Formula, Space group, Case, Method, Remark, Result
LuRu, Pm-3m, -, PBEsol + Boltzmann transport, the same calculation in r2SCAN missed its lab check, "electron mean free path at 295 K, as ρλ over the phonon-limited resistivity 7.12 nm; current-weighted electron mean free path at 295 K 9.08 nm"
clean (0001) surface of cobalt, -, "surface Co atom (bonded to 9 Co, and to 2 O of the adsorbate; 0.2 Å above the adsorbate-free surface's top heavy atom) beside reacted H2O2 (split into 2 × OH (on Co)), coverage 1.19 × 10¹⁴ cm⁻²", r²SCAN ΔSCF on r²SCAN+rVV10 geometries, "its calibration, in a metal, may not carry over; other products may be lower; about the mean of a spin-split line", "core-level Co 2p3/2 binding energy (from the Fermi level, calibrated to one measured line) 778.35 eV"
CuZr2S4, Fd-3m, r2SCAN structure, HSE06 + Boltzmann transport with a constant mean free path, the same calculation in r2SCAN missed its lab check, ordinary weak-field Hall coefficient at 295 K (negative if electron-like) -8.24 ×10⁻¹⁰ m³/C
M-phase (P21/c) ZrO2 (001) film with 8 layers of metal ions and vacuum on both sides, -, "2 O removed per 27 Å² of each surface, with 2 F added in place of each", one-shot HSE06 on r²SCAN+rVV10 orbitals and geometries, not checked against measurements; the k-mesh can miss a band edge, ionisation energy (mean of both faces) 10.14 eV; electron affinity (mean of both faces) 4.72 eV; calculated band gap (counting any surface states) 5.42 eV